Calculated properties

[r²SCAN+rVV10] RhIr4 [I4/m]: surface energy of the lowest termination of the easiest face = 2.85 J/m²
[r²SCAN+rVV10] monoclinic Ag2PS3 [P2_1/c, #14]: net magnetic moment = 0.0 μB/atom
[DFT (r2SCAN)] orthorhombic Cu3IrY4 [Pmm2, #25]: volume = 22 Å³/atom
[r²SCAN+rVV10] cubic PdZr2 [Fd-3m, #227]: shear modulus = 24 GPa, Young's modulus = 68 GPa